Calculated properties

Crystal & Symmetry & Case & Functional & Result \\
\hline
F2Ga & Cmc21 & - & r2SCAN & ΔEf -2.43 eV/atom \\
LaGeBi & Cmcm & - & PBE & average volume per atom 28.9 A^3/atom \\
Cd3MgSe4 & P-43m & start: HSE06 & GW (G0W0@HSE06) & calculated E_gap 2.53 eV \\
LiCaSn4 & P4/mmm & - & r2SCAN & ρ 5.83 g/cm3; signed distance to the hull of all other phases (positive above) 59 meV/atom; energy of cohesion 3.11 eV/atom; density of states at the Fermi level 0.42 per eV per atom \\
Bi3CuZr5 & P63/mcm & - & r2SCAN & ΔEf -0.48 eV/atom \\
NaNbSSe & P3m1 & temperature: 300 & PBEsol & largest eigenvalue of the κl tensor at 300 K (Peierls–Boltzmann equation, DFT-PBEsol) 11.12 W/m·K; PBEsol lattice thermal conductivity along the least conductive direction at 300 K 2.98 W/m·K; PBEsol ratio of κph along the most conductive direction to κph along the least conductive at 300 K 3.7; κl,avg (300 K, isotopically pure, BTE, PBEsol) 8.56 W/m·K; mean relative phonon linewidth at 300 K (BTE, PBEsol) 1.2 %; thermal-conductivity-weighted median phonon mean free path Λ50 at 300 K (Boltzmann transport, PBEsol) 29.2 nm \\
CdGaSSb & R3m & - & r2SCAN+rVV10 & ΔEf -0.48 eV/atom \\
Nb3Ga2 & P4/mbm & - & r2SCAN & ΔEf -0.45 eV/atom \\
CuSiZr & I4/mmm & - & PBEsol & square-wire resistivity ρ (w = 8 nm, T = 300 K) 30.5 micro-ohm cm \\
AgGaSiSe4 & I-4 & - & r2SCAN & calculated minimum vertical gap between the valence and conduction bands 2.35 eV \\
Ba2Bi4GeS10 & P42/mbc & - & r2SCAN+rVV10 & static dielectric constant 21.5 \\
AlLiMo2O8 & P-3m1 & - & DD-r2SCANH with spin-orbit coupling & calculated E_gap 6.72 eV \\
K3O2Tl & Imm2 & - & r2SCAN & average volume per atom 24.8 A^3/atom \\
LiNiSb & P63/mmc & - & PBEsol & ΔEf -0.40 eV/atom \\
Cu2GaTi & Fm-3m & - & r2SCAN & phonon-limited resistivity at 300 K along the most conductive direction (r2SCAN) 18.04 micro-ohm cm; resistivity anisotropy ρ_max/ρ_min (r2SCAN) 1; Ziman resistivity ρe-ph at T = 77 K 3.09 micro-ohm cm; temperature coefficient of resistivity (TCR) due to electron-phonon scattering at 300 K, calculated with r2SCAN 0.36 % per K; τ_Drude (300 K, r2SCAN) 11.6 fs; Drude plasma frequency calculated with r2SCAN 4.85 eV \\
BaLa2O5Pt & P4/mbm & element: Ba & PBEsol, harmonic & PBEsol rms displacement of Ba along one axis at 298 K 0.105 Å \\
NbW & P4/nmm & - & r2SCAN & ΔEf -0.04 eV/atom \\
BaBi2MgNa2 & Pmc21 & - & r2SCAN+rVV10 & average volume per atom 31.9 A^3/atom \\
BeScSi & P63/mmc & - & r2SCAN & average volume per atom 15.1 A^3/atom \\
BiISr & P4/nmm & - & r2SCAN & lowest of the three principal plasma energies 0.37 eV; α_sol (flat surface) 42 %; plasmonic figure of merit −ε′/ε″ at 633 nm 0.49; power reflection coefficient at 633 nm 68 %; visible light transmittance of a film 10 nm thick 86 %; variation of reflectance R with polarisation at 633 nm 64 points \\
LaY & P63/mmc & - & r2SCAN & average volume per atom 34.7 A^3/atom \\
Y2WO6 & P212121 & - & HSE06 & calculated E_gap 4.83 eV \\
CdCs2O6Se2 & R-3m & - & r2SCAN & ΔEf -1.40 eV/atom \\
O2Te3Th2 & P4mm & - & r2SCAN+rVV10 & lowest zone-center optical phonon frequency 49 1/cm; frequency of the highest optical mode at q = 0 neglecting LO–TO splitting 405 1/cm \\